Simulation summary

optB88-vdW//rev-vdW-DF2 predicts that HI* → H* + I* on Mo(321) (remark: not checked against measurements) has a reaction energy (each species adsorbed separately) of -2.47 eV.
r²SCAN+rVV10//rev-vdW-DF2 predicts that splitting of CCHCCHCC* into co-products CCHCC* and CHC* on the (10-15) face of ruthenium (remark: not checked against measurements) has a reaction energy (each species adsorbed separately) of -0.60 eV.
rev-vdW-DF2//r²SCAN+rVV10 predicts that the reaction Mo(NtBu)2(NMe2)2 → Mo(NtBu)(NMe2)2* + NtBu* (Mo(NtBu)2(NMe2)2 = bis(tert-butylimido)bis(dimethylamido)molybdenum) on pristine W(110) (1.48 nm² cell) (remark: not checked against measurements; other bonds change too) has a reaction energy (from the separated reactants to the adsorbed products) of -6.01 eV.
r²SCAN+rVV10 predicts that the reaction SiH2* → SiH* + H* (decomposition of an adsorbed fragment; the group's H moves to a surface Ge atom that is two bonds from its site) bridging the two atoms of one dimer (Ge and Ge) on otherwise clean Ge(001)-2×1 under +1.5% in-plane strain (2.64 nm² cell) (remark: not checked against measurements) has a reaction energy of 0.32 eV.
r²SCAN+rVV10//rev-vdW-DF2 predicts that the reaction Rh(acac)(CO)2* + O* → Rh(CH3C(O)CHC(CH2)O)(CO)2* + OH* on Rh(111) (acac: acetylacetonate) (remark: this method puts whole depositions too far uphill; the slab's lower magnetic state isn't used) has a reaction energy (each species adsorbed separately) of -0.26 eV.
RPBE//rev-vdW-DF2 predicts that the reaction Al(Me-amd)(C2H5)2* → Al(Me-amd)(C2H5)* + C2H5* on Al/Ir-terminated IrAl(110) (Me-amd: N,N'-dimethylacetamidinate) (remark: this method puts whole depositions too far uphill) has a reaction energy (each species adsorbed separately) of -0.49 eV.
r²SCAN+rVV10 predicts that the reaction HCOOH → O2CH* + H* (by O-H scission, opening one of the surface's Si-O bonds) on amorphous SiO2 with 4.1 OH per nm² (1.45 nm² cell) (remark: not checked against measurements; one patch of a glass that a learned potential made; the slab has a lower form) has a reaction energy (from the separated reactants to the adsorbed products, with the surface annealed) of -1.07 eV.
RPBE//rev-vdW-DF2 predicts that the reaction Ir(C2H4)(Cp)* → Ir(Cp)* + C2H4* on Si-terminated IrSi(011) (axes b < a < c) (remark: this method puts whole depositions too far uphill) has a reaction energy (each species adsorbed separately) of -1.13 eV.
r²SCAN+rVV10//rev-vdW-DF2 predicts that the reaction Ru(acac)2* → Ru(CH3C(O)CC(CH3)O)(acac)* + H* on Ru/Si-terminated CsCl-type RuSi(110) (acac: acetylacetonate) (remark: this method puts whole depositions too far uphill) has a reaction energy (each species adsorbed separately) of 0.31 eV.
rev-vdW-DF2//r²SCAN+rVV10 predicts that the reaction F* + aniline → NHPh* + HF on amorphous Si3N4 bearing 4.3 fluorine atoms and 4.3 NH groups per square nanometer (1.16 nm² cell) (remark: not checked against measurements; its edge-sharing tetrahedra may be unusually reactive; one patch of a glass that a learned potential made; the slab has a lower form) has a reaction energy (from the separated reactants to the adsorbed products) of 0.51 eV, a reaction energy (from the separated reactants to the separated products) of 0.72 eV and a desorption energy of the gaseous product of 0.21 eV.
rev-vdW-DF2 gives the reaction Ir(Me-amd)(CO)2* + O* → Ir(CO)2* + CH3NC(CH3)(O)NCH3* on Ir(111) (Me-amd: N,N'-dimethylacetamidinate) (remark: this method puts whole depositions too far uphill) a reaction energy (each species adsorbed separately) of 0.79 eV.
rev-vdW-DF2//r²SCAN+rVV10 predicts that the etch step (*Si)SiCl3 + Cl(g) → *Si• + SiCl4(g) (Cl• breaking the last Si-Si back bond; once the site has reacted with 2 Cl2) on (100)-(2×1) Si0.5Ge0.5 with one Cl on each dimer atom (1.22 nm² cell) (remark: not checked against measurements; includes the strain of a crowded layer; one random arrangement of the alloy; other bonds change too; without the halogen atom's spin-orbit coupling) has a reaction energy (from the separated reactants to the separated products) of -4.03 eV and a reaction energy (from the separated reactants to the adsorbed products, before desorption) of -4.33 eV.
rev-vdW-DF2 gives the cleavage of adsorbed TiNBr3 into adsorbed TiBr3 and one N adatom on the (N,Ti)-terminated (100) face of TiN (remark: this method puts whole depositions too far uphill) a reaction energy (each species adsorbed separately) of 2.46 eV.
optB88-vdW//rev-vdW-DF2 gives Al(CH3)2ClI(a) → Al(CH3)2I(a) + Cl(a) on the Al-terminated (110) face of Al3Ta (remark: this method puts whole depositions too far uphill) a reaction energy (each species adsorbed separately) of -0.06 eV.
rev-vdW-DF2//r²SCAN+rVV10 gives the reaction Hf(MeCp)2Me(OMe) → Hf(MeCp)2(OMe)* + Me* (Hf(MeCp)2Me(OMe) = methoxo(methyl)bis(methylcyclopentadienyl)hafnium) on amorphous TiO2 with 4.1 OH per nm² (1.46 nm² cell) (remark: not checked against measurements; one patch of a glass that a learned potential made) a reaction energy (from the separated reactants to the adsorbed products, with the surface annealed) of -1.20 eV.
optB88-vdW//rev-vdW-DF2 predicts that the reaction CH3CH(CH3)NC(CH3)NC(CH2)CH2* → CH3C(CH3)NC(CH3)NC(CH2)CH2* + H* on Cu(111) (remark: not checked against measurements) has a reaction energy (each species adsorbed separately) of 0.70 eV.